Crystal & System & Theory & Remark & Result \\
\hline
amorphous indium gallium zinc oxide with an atomic ratio of In:Ga:Zn = 2:1:1 & O atom (neighbours Ga at 1.81 Å (which has 4 O), In at 2.11 Å (5 O), In at 2.13 Å (5 O)), defect-free, quenched sample 5, 1 eV broadening, energy scale calibrated to ZnO's measured peak & r2SCAN with a full core hole & not checked against measurements; a learned potential made the glass & X-ray absorption cross-section σ at O K-edge peak 1 of 4 0.88 Mb; X-ray absorption cross-section σ at the 2nd of 4 O K-edge peaks 1.02 Mb; O K-edge absorption cross section at the 3rd of 4 peaks 0.98 Mb; O K-edge XAS peak cross-section (peak 4 of 4) 0.36 Mb \\
gallium zinc oxide (amorphous, 1 Ga per 2 Zn) & O atom (bonded to 4 Zn; 2.91 Å from the defect) at an O vacancy holding two H (charge 0; as two H on metals; the missing O was bonded to 4 Zn; nearest metals Zn at 1.6 Å, Zn at 1.8 Å, Zn at 2.3 Å, Zn at 2.6 Å and Zn at 3.4 Å) & r²SCAN & not checked against measurements; a learned potential made the glass; with the core hole its sign may differ & O 1s XPS binding energy shift (initial-state approximation) referenced to the mean of all O sites in the defect-free film -0.49 eV; initial-state O 1s core-level shift (CLS) from the same atom's binding energy in the pristine structure -0.08 eV \\